Computed values

| Formula | Symmetry | Theory | Density [g/cm^3] | Mean nearest-neighbour (NN) spacing [angstrom] | Cell parameter a [angstrom] | Unit-cell parameter c [angstrom] | Minimum nearest-neighbour distance for W [angstrom] | measured |
|---|---|---|---|---|---|---|---|---|
| WP | P63/mmc | DFT (PBEsol) | 12.54 | 2.448 | 3.197 | 6.431 | 2.448 | WP (MnP type, Pnma): density 12.06 g/cm³ (direct density measurement) |